Calculated properties

(11-20)-oriented wurtzite AlP surface, thickness t = 5.8 Å
functional: PBE+D3
EA: 4.37 eV

(010)-oriented baddeleyite-type NbNO surface, thickness t = 5.0 Å
functional: vdW-DF-cx
EA: 2.15 eV